Computed values

Compound; System; Method; Remark; Stable charge state for EF from EV to EC in Si0.75Ge0.25 [e]
Ge on Si's site near the interface of SiO2 on Si0.75Ge0.25(110) strained to Si; 5.0 Å from interface 1 in a-SiO2, coordinated by 4 O; TASK; "one site in one model; shallow levels aren't counted"; 0.00
B on Si's site near the interface of pseudomorphic Si0.75Ge0.25 on Si(001); Si0.75Ge0.25 side of interface 1, d = 0.7 Å; r2SCAN meta-GGA; "one site in one model; shallow levels aren't counted"; -1